Q: What does r²SCAN+rVV10 give for the ligand transfer F* + Ga(NMe2)3 → NMe2* + GaF(NMe2)2, which hands NMe2 to a top Si atom (originally bonded to 3 O and 1 F) on a-SiO2 with 4.1 F/nm² (in-plane supercell area: 1.45 nm2) (remark: one patch of a glass that a learned potential made; other bonds change too; the surface is metastable, as it has a lower form)?
A: The reaction ZPE change, ΔZPE_rxn (separated products minus separated reactants) is 0.01 eV.

Task: estimate the r²SCAN+rVV10//rev-vdW-DF2 result for the reaction Mo((CH3)3CN)2(N(CH3)2)2* → Mo((CH3)3CN)2(N(CH3)2)* + N(CH3)2* on Si-terminated tetragonal MoSi2(112) precovered with 3.6 I per nm² (periodic surface cell of 1.65 square nanometres) (remark: the same calculation in rev-vdW-DF2 missed its lab check on clean surfaces' barriers; no saddle was found on the path).
Answer: peak energy of the proposed reaction pathway with respect to the adsorbed reactant 1.00 eV